First-principles data

low-density a-InGaZnO4 model with ρ = 5.24 g·cm⁻³, O atom (bonded to 2 Ga and 2 Zn; 3.57 Å from the defect) at interstitial H (charge +1; as a hydroxyl; nearest metals Zn at 2.7 Å, Zn at 2.7 Å, Zn at 2.7 Å, Zn at 3.5 Å and In at 3.8 Å); LAK on r2SCAN geometries (remark: such values missed their lab check; a learned potential made the glass); quadrupole coupling C_Q of ¹⁷O -3.06 MHz